Simulation summary

Formula; Space group; Functional; Remark; Result
Al(111) deposited on MgCN2(01-12); -; r²SCAN+rVV10; this method failed a lab check: work of separation; separation work 0.418 J/m2
HfSi2(010) deposited on YSi(001), fit 3; -; r²SCAN+rVV10; -; "separation work 2.26 J/m2; shortest film–substrate distance 2.40 Å; ΔΦ (HfSi2 relative to YSi) 1.83 eV"
Bi4Se3(0001) deposited on TmAu(110), fit 3; -; r²SCAN+rVV10; -; "separation work 1.70 J/m2; shortest film–substrate distance 2.63 Å; ΔΦ (Bi4Se3 relative to TmAu) 1.31 eV"
SnGe; F-43m, No. 216; DFT (r2SCAN); -; net magnetization 0.00 μ_B/atom
Na2PtO2(011) on InP(110); -; r²SCAN+rVV10 with HSE06 band edges; -; "valence band discontinuity ΔEv (positive if higher in Na2PtO2) 0.601 eV; conduction band discontinuity ΔEc (positive if higher in Na2PtO2) 2.41 eV"
TeO2(110) deposited on TlInS2(0001); -; r²SCAN+rVV10; -; "separation work 0.752 J/m2; shortest film–substrate distance 2.59 Å; interface dipole -0.396 eV"
CaF2(111) on AgScO2(01-12), fit 3; -; r²SCAN+rVV10 with HSE06 band edges; -; "valence band discontinuity ΔEv (positive if higher in CaF2) -4.06 eV; conduction band discontinuity ΔEc (positive if higher in CaF2) 1.91 eV"
SrTl(110) deposited on Te3SeO8(001); -; r²SCAN+rVV10; -; "shortest film–substrate distance 2.39 Å; interface dipole -0.707 eV"
TaSe3(001) deposited on monoclinic HfO2(10-1); -; r²SCAN+rVV10; -; "shortest film–substrate distance 2.13 Å; interface dipole 0.247 eV"
Fe3Si(111)/InSe(0001) [P6_3/mmc] stack; -; r²SCAN+rVV10 with HSE06 band edges; this method failed a lab check: a barrier's change between two metals on one substrate; "Ec − EF at the interface 0.965 eV; EF − Ev at the interface 0.157 eV"
junction between Mg0.1875Zn0.8125O and Mg0.125Zn0.875O, (0001) orientation, at the in-plane lattice constant of ZnO; -; HSE06 with spin–orbit coupling; -; "conduction band discontinuity ΔEc (positive if higher in Mg0.125Zn0.875O) -0.0850 eV; calculated energy gap of Mg0.1875Zn0.8125O 2.86 eV; calculated energy gap of Mg0.125Zn0.875O 2.74 eV"
Fm-3m SrS(100) on Pca21 PtGeSe(010); -; r²SCAN+rVV10; -; "separation work 0.584 J/m2; shortest film–substrate distance 3.10 Å; interface dipole -0.971 eV"